Simulation summary

compound; system; method; remark; result
aqueous cleavage of the Si-O bond of Si(CH3)3-OSi(OH)3 (a cluster model of a silylated oxide or low-k film) by water (helped by NH4⁺); 3 more waters included explicitly, 1 mol dm⁻³ etchant, proceeds directly with no adduct; PBE0-D3(BJ)/SMD//B3LYP-D4; this method missed its lab check; "ΔG of the reactant complex vs. separated reactants (25 °C) 15.5 kJ mol⁻¹; Gibbs free energy of the transition state (Si–O formation, Si–O cleavage and 2 H transfers) relative to the separated reactants at 25 °C 129.7 kJ mol⁻¹; Gibbs energy ΔG of the post-reactive complex relative to the reactants at infinite separation (25 °C) 28.1 kJ mol⁻¹"
the aqueous cleavage of the Al-O bond of Al(OH)2(H2O)-OSi(OH)3 (a cluster model of a silicate of Al) by water; 3 further explicit waters, in pure water, hydrolysis; r²SCAN-D4/SMD//B3LYP-D4; "this method missed its lab check; includes the metal's uptake of water; the metal may hold too few waters; forms with a further bridge, which can be much lower, were left out"; "ΔG of the reactant complex vs. separated reactants (25 °C) -25.2 kJ mol⁻¹; Gibbs free energy of activation for Al–O bond cleavage at 25 °C relative to the separated reactants 15.4 kJ mol⁻¹; Gibbs energy ΔG of the post-reactive complex relative to the reactants at infinite separation (25 °C) -2.3 kJ mol⁻¹"
the aqueous cleavage of the Si-N bond of Si(OH)3-N(SiH3)2 (a cluster model of silicon nitride) by two HF; 3 further explicit waters, etchant at 1 mol/L, its parts already together, associative path; ωB97M-V/SMD//B3LYP-D4; this method missed its lab check; "ΔG of the reactant complex vs. separated reactants (25 °C) 30.1 kJ mol⁻¹; ΔG_TS1 relative to the sum of the isolated reactants (Si–F bond making, T = 25 °C) 62.8 kJ mol⁻¹; ΔG for forming the first intermediate, an adduct, from the separate reactants at 25 °C 38.7 kJ mol⁻¹; relative Gibbs energy of the adduct INT2 (25 °C, separated reactants as zero) 23.7 kJ mol⁻¹; Gibbs free energy of TS3 (H transfer) relative to the separated reactants at 25 °C 53.2 kJ mol⁻¹; free energy of adduct intermediate IM3 with respect to the isolated reactants at 25 °C 39.6 kJ mol⁻¹"
water attack on the SiN_x model cluster Si(NH₂)₂(OH)-NHSiH₃ in the aqueous phase with rupture of the Si–N bond; microsolvated by 3 additional waters, in pure water, associative channel; r²SCAN-D4/SMD//B3LYP-D4; this method missed its lab check; "ΔG of the reactant complex vs. separated reactants (25 °C) 13.6 kJ mol⁻¹; ΔG_TS1 relative to the sum of the isolated reactants (Si–O bond making, T = 25 °C) 52.8 kJ mol⁻¹; ΔG for forming the first intermediate, an adduct, from the separate reactants at 25 °C 47.5 kJ mol⁻¹; relative Gibbs energy of the adduct INT2 (25 °C, separated reactants as zero) -11.4 kJ mol⁻¹; Gibbs free energy of TS3 (H transfer) relative to the separated reactants at 25 °C 11.1 kJ mol⁻¹; free energy of adduct intermediate IM3 with respect to the isolated reactants at 25 °C 13.0 kJ mol⁻¹"
aqueous cleavage of the Si-N bond of Si(OSi(OH)3)(OH)2-NHSiH3 (a cluster model of nitride with silica on it) by HF; 3 extra explicit H2O, [etchant] = 1 M, associative pathway; r²SCAN-D4/SMD//B3LYP-D4; this method missed its lab check; "ΔG of the reactant complex vs. separated reactants (25 °C) 8.0 kJ mol⁻¹; ΔG_TS1 relative to the sum of the isolated reactants (Si–F bond making, T = 25 °C) 29.0 kJ mol⁻¹; free energy of the adduct intermediate relative to the isolated reactants at 25 °C -19.7 kJ mol⁻¹; Gibbs energy of the Si–N cleavage transition state (TS2) at 25 °C measured from the reactants at infinite separation -8.9 kJ mol⁻¹; Gibbs energy ΔG of the post-reactive complex relative to the reactants at infinite separation (25 °C) -47.5 kJ mol⁻¹"
the aqueous cleavage of the Ga-N bond of Ga(OH)2(H2O)-NHGa(OH)2(H2O) (a cluster model of GaN) by H3PO4; 3 further explicit waters, etchant at 1 mol/L, a path on which the metal first binds the new group; ωB97M-V/SMD//B3LYP-D4; "this method missed its lab check; includes the metal's uptake of water; the metal may hold too few waters; forms with a further bridge, which can be much lower, were left out"; "ΔG of the reactant complex vs. separated reactants (25 °C) -23.0 kJ mol⁻¹; ΔG of the intermediate vs. separated reactants (bond intact, new ligand other than H2O on the metal, 25 °C) -52.5 kJ mol⁻¹; Gibbs energy of the Ga–N cleavage/H-transfer transition state TS2 at 25 °C relative to the reactants at infinite separation 17.0 kJ mol⁻¹; Gibbs energy ΔG of the post-reactive complex relative to the reactants at infinite separation (25 °C) -54.9 kJ mol⁻¹"
aqueous Si-N bond scission in SiH(OH)₂-NHSiH₃ (a cluster representing silicon nitride) by HF in the presence of H₃O⁺; 3 additional explicit water molecules, 1 M preassociated etchant, associative pathway; DLPNO-CCSD(T)/CBS//B3LYP-D4 plus ωB97M-V/SMD solvation; this method missed its lab check; "ΔG of the reactant complex vs. separated reactants (25 °C) 22.7 kJ mol⁻¹; free energy of TS1 (Si–F formation with H transfer) relative to the isolated reactants at 25 °C 27.8 kJ mol⁻¹; free energy of the adduct intermediate relative to the isolated reactants at 25 °C -28.2 kJ mol⁻¹; Gibbs energy of the Si–N cleavage transition state (TS2) at 25 °C measured from the reactants at infinite separation -21.7 kJ mol⁻¹; Gibbs energy ΔG of the post-reactive complex relative to the reactants at infinite separation (25 °C) -72.3 kJ mol⁻¹"
aqueous cleavage of the Hf-O bond of Hf(OH)3-OTi(OH)3 (a cluster model of doped or mixed HfO2) by HF2⁻; extra explicit waters: 3, etchant: 1 M, path: new group binds to the metal first; PBE0-D3(BJ)/SMD//B3LYP-D4; "this method missed its lab check; includes the metal's uptake of water; the metal may hold too few waters; forms with a further bridge, which can be much lower, were left out"; "ΔG of the reactant complex vs. separated reactants (25 °C) -21.4 kJ mol⁻¹; G(first intermediate) − G(separated reactants) at 25 °C (intermediate with the bond intact and a new non-water group on the metal) -77.2 kJ mol⁻¹; Gibbs energy of the Hf–F bond-forming transition state (TS2) at 25 °C measured from the reactants at infinite separation -43.2 kJ mol⁻¹; Gibbs energy of the 2nd intermediate with respect to the infinitely separated reactants at 25 °C (bond retained, new group other than water coordinated to the metal) -107.6 kJ mol⁻¹; relative free energy of TS3 (3 H transfers, 25 °C, isolated reactants = 0) -51.3 kJ mol⁻¹; free-energy change from the separated reactants to the third intermediate at 25 °C (scissile bond intact, incoming non-water group coordinated to the metal) -85.5 kJ mol⁻¹"
aqueous cleavage of the In-O bond of In(OH)2(H2O)-OGa(OH)2(H2O) (a cluster model of an oxide of In, Ga, Zn or Sn, such as IGZO or ITO) by H3PO4; extra explicit waters: 3, etchant: 1 M, path: new group binds to the metal first; ωB97M-V/C-PCM//B3LYP-D4; "this method missed its lab check; includes the metal's uptake of water; the metal may hold too few waters; forms with a further bridge, which can be much lower, were left out"; "ΔG of the reactant complex vs. separated reactants (25 °C) -87.4 kJ mol⁻¹; ΔG_TS1 relative to the sum of the isolated reactants (In–O bond making, T = 25 °C) -41.1 kJ mol⁻¹; G(first intermediate) − G(separated reactants) at 25 °C (intermediate with the bond intact and a new non-water group on the metal) -71.3 kJ mol⁻¹; ΔG‡ of TS2 (2 H transfers) measured from the separated reactants at 25 °C -66.3 kJ mol⁻¹; Gibbs energy of the 2nd intermediate with respect to the infinitely separated reactants at 25 °C (bond retained, new group other than water coordinated to the metal) -90.7 kJ mol⁻¹; G_rel of the 3rd TS (In-O bond-breaking step, T = 25 °C, zero at isolated reactants) -43.6 kJ mol⁻¹"
water attack on the SiN_x model cluster Si(NH₂)₂(OH)-N(SiH₃)₂ in the aqueous phase with rupture of the Si–N bond; microsolvated by 3 additional waters, in pure water, associative channel; r²SCAN-D4/SMD//B3LYP-D4; this method missed its lab check; "ΔG of the reactant complex vs. separated reactants (25 °C) 3.8 kJ mol⁻¹; Gibbs energy change at 25 °C on going from the separated reactants to transition state 1 (Si-O formation accompanied by 2 H transfers) 44.7 kJ mol⁻¹; free energy of the adduct intermediate relative to the isolated reactants at 25 °C -1.8 kJ mol⁻¹; Gibbs energy change from the separated reactants to transition state 2 (Si–N bond scission accompanied by 2 hydrogen transfers) at 25 °C 41.8 kJ mol⁻¹; Gibbs energy ΔG of the post-reactive complex relative to the reactants at infinite separation (25 °C) -52.9 kJ mol⁻¹"
aqueous cleavage of the Ti-N bond of Ti(OOH)(OH)2-NHTi(OH)3 (a cluster model of titanium nitride in peroxide) by HCl; 1 M pre-complexed etchant, +3 explicit H2O, new metal-ligand bond forms first; r²SCAN-D4/SMD//B3LYP-D4; "this method missed its lab check; includes the metal's uptake of water; the metal may hold too few waters; forms with a further bridge, which can be much lower, were left out"; "ΔG of the reactant complex vs. separated reactants (25 °C) -16.2 kJ mol⁻¹; ΔG_TS1 relative to the sum of the isolated reactants (Ti–Cl bond making, T = 25 °C) 20.9 kJ mol⁻¹; ΔG of the intermediate vs. separated reactants (bond intact, new ligand other than H2O on the metal, 25 °C) -17.2 kJ mol⁻¹; Gibbs energy of the Ti–N cleavage transition state (TS2) at 25 °C measured from the reactants at infinite separation 7.6 kJ mol⁻¹; Gibbs energy ΔG of the post-reactive complex relative to the reactants at infinite separation (25 °C) -61.4 kJ mol⁻¹"
aqueous cleavage of the Si-H bond of Si-H on the dimer of a nine-atom cage cut from Si(100) and capped with H (a cluster model of silicon) by HF; 3 more waters included explicitly, 1 mol dm⁻³ etchant, proceeds directly with no adduct; PBE0-D3(BJ)/SMD//B3LYP-D4; this method missed its lab check; "ΔG of the reactant complex vs. separated reactants (25 °C) 26.6 kJ mol⁻¹; ΔG‡ vs. separated reactants (Si–F formation, Si–H cleavage, 3 H transfers, 25 °C) 114.2 kJ mol⁻¹; Gibbs energy ΔG of the post-reactive complex relative to the reactants at infinite separation (25 °C) -8.1 kJ mol⁻¹"
aqueous oxidation of the Si-Si bond of Si(SiH3)(NH2)(OH)-SiH3 (a cluster model of silicon with nitrogen) by H2O2; 1 M etchant, +3 explicit H2O, multi-step oxidation; ωB97M-V/C-PCM//B3LYP-D4; this method missed its lab check; "ΔG of the reactant complex vs. separated reactants (25 °C) 35.8 kJ mol⁻¹; Gibbs energy change at 25 °C on going from the separated reactants to transition state 1 (Si-O formation accompanied by 4 H transfers) 68.6 kJ mol⁻¹; free energy of the adduct intermediate relative to the isolated reactants at 25 °C -10.4 kJ mol⁻¹; G(TS2) − G(separated reactants) for Si–O bond making, Si–Si and O–O bond breaking and H transfer at 25 °C 52.1 kJ mol⁻¹; Gibbs energy ΔG of the post-reactive complex relative to the reactants at infinite separation (25 °C) -544.4 kJ mol⁻¹"
hydrolysis of the Si–Cl bond of SiCl₂(OH)-Cl in water; microsolvated by 3 additional waters, in pure water, associative channel; LC-ωPBE-D3(BJ)/SMD//B3LYP-D4; this method missed its lab check; "ΔG of the reactant complex vs. separated reactants (25 °C) 7.1 kJ mol⁻¹; ΔG_TS1 relative to the sum of the isolated reactants (Si–O bond making, T = 25 °C) 40.0 kJ mol⁻¹; ΔG for forming the first intermediate, an adduct, from the separate reactants at 25 °C 20.2 kJ mol⁻¹; relative Gibbs energy of the adduct INT2 (25 °C, separated reactants as zero) 8.1 kJ mol⁻¹; G_rel of the 3rd TS (Si-Cl bond-breaking step, T = 25 °C, zero at isolated reactants) 10.0 kJ mol⁻¹; Gibbs energy ΔG of the post-reactive complex relative to the reactants at infinite separation (25 °C) -32.9 kJ mol⁻¹"
the aqueous cleavage of the Ge-Si bond of GeH2(OH)-SiH3 (a cluster model of SiGe) by HF2⁻; 3 further explicit waters, etchant at 1 mol/L, direct path with no adduct; ωB97M-V/SMD//B3LYP-D4; this method missed its lab check; "ΔG of the reactant complex vs. separated reactants (25 °C) 24.8 kJ mol⁻¹; free energy ΔG at 25 °C of the first activated complex, in which Ge-F forms as Ge-Si breaks, taking the separated reactants as zero 144.8 kJ mol⁻¹; Gibbs free energy change from the separated reactants to the bond-cleaved intermediate bearing a new group on the central atom at 25 °C 137.6 kJ mol⁻¹; ΔG‡ of TS2 (2 H transfers) measured from the separated reactants at 25 °C 143.7 kJ mol⁻¹; Gibbs energy ΔG of the post-reactive complex relative to the reactants at infinite separation (25 °C) -17.4 kJ mol⁻¹"
the aqueous cleavage of the Y-O bond of Y(OH)2(H2O)-OY(OH)2(H2O) (a cluster model of Y2O3) by HF; 3 further explicit waters, etchant at 1 mol/L, a path on which the metal first binds the new group; ωB97M-V/C-PCM//B3LYP-D4; "this method missed its lab check; includes the metal's uptake of water; the metal may hold too few waters; forms with a further bridge, which can be much lower, were left out"; "ΔG of the reactant complex vs. separated reactants (25 °C) -145.7 kJ mol⁻¹; ΔG_TS1 relative to the sum of the isolated reactants (Y–F bond making, T = 25 °C) -126.0 kJ mol⁻¹; ΔG of the intermediate vs. separated reactants (bond intact, new ligand other than H2O on the metal, 25 °C) -170.9 kJ mol⁻¹; Gibbs energy of the Y–O cleavage transition state (TS2) at 25 °C measured from the reactants at infinite separation -119.3 kJ mol⁻¹; Gibbs energy ΔG of the post-reactive complex relative to the reactants at infinite separation (25 °C) -104.2 kJ mol⁻¹"
the aqueous cleavage of the Ge-O bond of GeF3-OSiH3 (a cluster model of SiGe's oxide) by F⁻; 3 further explicit waters, etchant at 1 mol/L, associative path; LC-ωPBE-D3(BJ)/SMD//B3LYP-D4; this method missed its lab check; "ΔG of the reactant complex vs. separated reactants (25 °C) 42.5 kJ mol⁻¹; ΔG for forming the first intermediate, an adduct, from the separate reactants at 25 °C -47.4 kJ mol⁻¹; Gibbs free energy of TS2 (Ge–F bond formation and 3 H transfers) relative to the separated reactants at 25 °C -26.7 kJ mol⁻¹; relative Gibbs energy of the adduct INT2 (25 °C, separated reactants as zero) -73.8 kJ mol⁻¹; relative free energy of TS3 (2 H transfers, 25 °C, isolated reactants = 0) -48.3 kJ mol⁻¹; free energy of adduct intermediate IM3 with respect to the isolated reactants at 25 °C -57.6 kJ mol⁻¹"
scission of the Si-N bond of Si(NH₂)₂(OH)-NHSiH₃ (a Si3N4 model cluster) by OH⁻ in aqueous solution; 3 extra explicit H2O, [etchant] = 1 M, associative pathway; r²SCAN-D4/SMD//B3LYP-D4; this method missed its lab check; "ΔG of the reactant complex vs. separated reactants (25 °C) -7.9 kJ mol⁻¹; ΔG_TS1 relative to the sum of the isolated reactants (Si–O bond making, T = 25 °C) 49.2 kJ mol⁻¹; ΔG for forming the first intermediate, an adduct, from the separate reactants at 25 °C 19.8 kJ mol⁻¹; free energy of the hydrogen-transfer transition state TS2 with respect to the isolated reactants at 25 °C 44.3 kJ mol⁻¹; relative Gibbs energy of the adduct INT2 (25 °C, separated reactants as zero) 50.1 kJ mol⁻¹; Gibbs energy ΔG of the post-reactive complex relative to the reactants at infinite separation (25 °C) -29.6 kJ mol⁻¹"
the aqueous cleavage of the Ge-O bond of GeF3-OGe(OH)3 (a cluster model of GeO2) by HF; 3 further explicit waters, etchant at 1 mol/L, associative path; LC-ωPBE-D3(BJ)/SMD//B3LYP-D4; this method missed its lab check; "ΔG of the reactant complex vs. separated reactants (25 °C) 20.6 kJ mol⁻¹; ΔG for forming the first intermediate, an adduct, from the separate reactants at 25 °C -35.2 kJ mol⁻¹; Gibbs energy of the Ge–O bond-forming transition state (TS2) at 25 °C measured from the reactants at infinite separation -19.0 kJ mol⁻¹; relative Gibbs energy of the adduct INT2 (25 °C, separated reactants as zero) -37.2 kJ mol⁻¹; free energy of adduct intermediate IM3 with respect to the isolated reactants at 25 °C -45.1 kJ mol⁻¹; G(INT4, adduct) − G(separated reactants) at 25 °C -32.1 kJ mol⁻¹"
the aqueous cleavage of the Ge-Ge bond of Ge(GeH3)(OH)2-GeH3 (a cluster model of germanium) by F⁻; 3 further explicit waters, etchant at 1 mol/L, direct path with no adduct; PBE0-D3(BJ)/SMD//B3LYP-D4; this method missed its lab check; "ΔG of the reactant complex vs. separated reactants (25 °C) 24.9 kJ mol⁻¹; G_rel of the first TS (Ge-F forming, Ge-Ge breaking) at 25 °C, referenced to the free reactants 110.3 kJ mol⁻¹; Gibbs free energy change from the separated reactants to the bond-cleaved intermediate bearing a new group on the central atom at 25 °C 98.5 kJ mol⁻¹; free energy of the hydrogen-transfer transition state TS2 with respect to the isolated reactants at 25 °C 114.9 kJ mol⁻¹; Gibbs energy ΔG of the post-reactive complex relative to the reactants at infinite separation (25 °C) 49.4 kJ mol⁻¹"
aqueous cleavage of the Si-Si bond of SiH-Si across the dimer of a nine-atom cage cut from Si(100) and capped with H (a cluster model of silicon) by water; direct mechanism in pure water, no adduct, 3 extra explicit H2O; LC-ωPBE-D3(BJ)/SMD//B3LYP-D4; this method missed its lab check; "ΔG of the reactant complex vs. separated reactants (25 °C) 20.0 kJ mol⁻¹; ΔG‡ relative to separated reactants at 25 °C (TS1: Si–O forming, Si–Si breaking, H transfer) 105.9 kJ mol⁻¹; Gibbs free energy change from the separated reactants to the bond-cleaved intermediate bearing a new group on the central atom at 25 °C 104.0 kJ mol⁻¹; ΔG‡ of TS2 (2 H transfers) measured from the separated reactants at 25 °C 101.1 kJ mol⁻¹; Gibbs energy ΔG of the post-reactive complex relative to the reactants at infinite separation (25 °C) -24.9 kJ mol⁻¹"
cleavage of the Si–C bond in Si(CH₂SiH₃)F₂-CH₂SiH₃ (model cluster for SiC or SiCO) by aqueous F⁻; 3 extra explicit H2O, [etchant] = 1 M, associative pathway; PBE0-D3(BJ)/SMD//B3LYP-D4; this method missed its lab check; "ΔG of the reactant complex vs. separated reactants (25 °C) 32.1 kJ mol⁻¹; ΔG_TS1 relative to the sum of the isolated reactants (Si–F bond making, T = 25 °C) 41.4 kJ mol⁻¹; free energy of the adduct intermediate relative to the isolated reactants at 25 °C 27.0 kJ mol⁻¹; Gibbs energy of the second transition state relative to the separated reactants (Si-O forms, Si-C breaks and H transfer, 25 °C) 166.3 kJ/mol; Gibbs energy ΔG of the post-reactive complex relative to the reactants at infinite separation (25 °C) -60.7 kJ mol⁻¹"
aqueous cleavage of the Si-O bond of SiF3-OSi(CH3)3 (a cluster model of a silylated oxide or low-k film) by HF with H3O⁺; 3 additional explicit water molecules, 1 M preassociated etchant, associative pathway; PBE0-D3(BJ)/SMD//B3LYP-D4; this method missed its lab check; "ΔG of the reactant complex vs. separated reactants (25 °C) 36.1 kJ mol⁻¹; free energy of TS1 (Si–F formation with H transfer) relative to the isolated reactants at 25 °C 59.9 kJ mol⁻¹; ΔG for forming the first intermediate, an adduct, from the separate reactants at 25 °C 39.8 kJ mol⁻¹; free energy of the hydrogen-transfer transition state TS2 with respect to the isolated reactants at 25 °C 40.0 kJ mol⁻¹; relative Gibbs energy of the adduct INT2 (25 °C, separated reactants as zero) 31.5 kJ mol⁻¹; free energy of the Si–O bond-forming transition state TS3 relative to the isolated reactants at 25 °C 42.1 kJ mol⁻¹"
acid hydrolysis of the Si–Cl bond in SiCl₂(OH)-Cl by aqueous H₃O⁺; 3 extra explicit H2O, [etchant] = 1 M, associative pathway; ωB97M-V/C-PCM//B3LYP-D4; "this method missed its lab check; probably too high, as the hydronium must stay beside the bond"; "ΔG of the reactant complex vs. separated reactants (25 °C) 37.4 kJ mol⁻¹; ΔG_TS1 relative to the sum of the isolated reactants (Si–O bond making, T = 25 °C) 77.7 kJ mol⁻¹; ΔG for forming the first intermediate, an adduct, from the separate reactants at 25 °C 85.8 kJ mol⁻¹; relative Gibbs energy of the adduct INT2 (25 °C, separated reactants as zero) 78.9 kJ mol⁻¹; G_rel of the 3rd TS (Si-Cl bond-breaking step, T = 25 °C, zero at isolated reactants) 85.5 kJ mol⁻¹; Gibbs energy ΔG of the post-reactive complex relative to the reactants at infinite separation (25 °C) 43.4 kJ mol⁻¹"